Computed values

According to the study of a defect (r²SCAN, against HSE06's band edges), Au on the In site in orthorhombic In2SrO4 (Pnma) has a mid-gap defect formation energy in the most favourable chemical-potential limit of 1.75 eV.

According to r²SCAN, Y4GaTe3 (Cmmm) has a shear modulus G of 36 GPa and a Young's modulus of elasticity of 90 GPa.

According to r²SCAN, a (010)-oriented surface of monoclinic SnCdAg2Te3S (Cm) (remark: on (010), C next to Cd, H to S) has a r²SCAN co-adsorption energy of adjacent CH4 fragments of 1.65 eV.

According to r²SCAN, monoclinic GaAu3K3 (C2/m) has a B_0 of 26 GPa.

According to r²SCAN, tetragonal CaSiP2 (P41212) has a B_0 of 65 GPa.

At the r²SCAN level, AlMnCu2 Heusler alloy shows a formation energy from the elements of -0.23 eV atom⁻¹.

At the r²SCAN level, B19 IrMo shows a root mean square Fermi velocity of 6.38 10⁵ m/s, a Drude plasma frequency for E ∥ a of 6.63 eV, a plasma frequency ω_p along b of 7.34 eV and an intraband plasma frequency for c-axis polarisation of 6.56 eV.

According to r²SCAN, a (102)-oriented surface of orthorhombic Pd4GeSi (Pnma) has a surface energy σ of 1.47 J/m^2.

At the band alignment (HSE06, as a correction to r²SCAN+rVV10) level, a (010)-oriented surface of monoclinic TaBa2N3 (C2/c) shows a lower of the electron and hole barriers from rutile TiO2 at the HSE06 level of -5.65 eV, a VBO relative to rutile TiO2 (HSE06, positive for a VBM below that of the rutile) of -5.65 eV and a ΔE_c vs rutile TiO2 (HSE06, most stable face) of 5.23 eV.

According to r²SCAN, Pt6Cu5In (P2/m) has a shear modulus G of 63 GPa and a Young's modulus of elasticity of 170 GPa.

According to r²SCAN, orthorhombic CuCsO (Cmcm) has a B_0 of 23 GPa.

According to the study of adsorption in HSE06 (starting from r²SCAN's structures), a (10-10)-oriented surface of GaTi3C2 MAX phase has a ΔE_ads(OH) at the HSE06 level of -1.309 eV.

At the r²SCAN level, monoclinic ZrHf3O (Cm) shows a shear modulus G of 63 GPa and a Young's modulus of elasticity of 164 GPa.

According to r²SCAN, cubic BeO (F-43m) has a fixed-lattice temperature coefficient of the bandgap dE_g/dT around 300 K using r2SCAN phonons of -0.261 meV/K.

According to r²SCAN, a (211)-oriented surface of tetragonal Pt2Hf2Mg (P4/mbm) has a work function of 3.93 eV.

According to HSE, K2Ag2SnSe4 (P2/c) has a calculated minimum direct energy gap of 1.81 eV and a calculated band-gap energy (incl. SOC) of 1.75 eV. Measurements on K2Ag2SnSe4 (monoclinic) find a band gap of 1.8 eV (single crystal).

According to r²SCAN+rVV10, orthorhombic TiLaSb3 (Pbcm) has a magnetization M of 0.00 μ_B/atom.

At the HSE level, orthorhombic Hf4LaN6 (Cmcm) shows a calculated band gap of 0.00 eV.

At the r²SCAN+U+rVV10 level, MnSn2O6 (P42/mnm) shows a calculated band gap of 1.38 eV.

At the r²SCAN+rVV10 level, rhombohedral Zn16PtY2 (R3m) shows an elongation of the equilibrium crystal shape of 1, a flatness of the equilibrium crystal habit of 1.032, an area-weighted mean surface energy from the Wulff construction of 1.50 J/m^2, an E_f of a 5 nm nanoparticle of -0.174 eV atom⁻¹ and a sphericity of the Wulff shape of 0.98.

According to r²SCAN, a (001)-oriented surface of tetragonal HfMgSb (I4/mmm) has a surface energy σ of 0.55 J/m^2.

According to r²SCAN+rVV10, orthorhombic RhSrSb (Pnma) has a shear modulus G of 35 GPa and a Young's modulus of elasticity of 91 GPa.

According to r²SCAN+rVV10, triclinic Bi2Rh (P-1) has a shear modulus G of 20 GPa and a Young's modulus of elasticity of 52 GPa.

At the optB86b-vdW level, Y3N2 (R-3m) shows a formation energy from the elements of -1.51 eV atom⁻¹.